Compound; Space group; Theory; Work function [eV]
Li2ZrP2(0001) surface; P-3m1; r²SCAN; 2.59
Mn2Ni5Ge(041) surface; Pbam; r²SCAN; 4.70